First-principles data

an isolated neutral K–Fe atom pair (collision treated classically, repulsive wall only, lowest state found, as a function of relative translational energy) was studied in scalar-relativistic r2SCAN (remark: not checked against measurements), where its momentum-transfer cross section at 100 eV equals 3.06 Å², its momentum-transfer cross section at 300 eV equals 1.81 Å², its momentum-transfer cross section at 1000 eV equals 0.965 Å² and its momentum-transfer cross section at 3000 eV equals 0.461 Å².
wurtzite GaN with Er on 33.3% of the cation sites (stress-free, one quasi-random Ga32Er16N48 cell, uniform polarization reversal through the layered hexagonal structure) was studied in DFT (r2SCAN) (remark: the same calculation in r2SCAN+rVV10 missed its lab check; real films switch at far lower fields), where its ideal coercive field from the steepest point of the switching energy profile, forward equals 22.9 MV/cm and its Ec,int from the path's maximum slope, backward direction equals 23.3 MV/cm.